compound	space group	case	theory	hole eff. mass (directional harmonic avg.) [mₑ]
orthorhombic C5H3I2N	#42	at a pressure of 2 GPa	r2SCAN+D4	0.835